Simulation summary

We ran r2SCAN meta-GGA on a film of amorphous ZrxTi1−xO2 (x = 0.7) on Ge (remark: a learned potential made the glass; this method failed its lab check) and found that its insulator density is 4.862 g/cm^3 and its high-frequency dielectric constant of the insulator is 4.776.

We ran r2SCAN meta-GGA on a film of amorphous SiO0.44N1.04 on 1L-MoS2 (remark: a learned potential made the glass; this method failed its lab check) and found that its insulator density is 2.609 g/cm^3 and its high-frequency dielectric constant of the insulator is 3.225.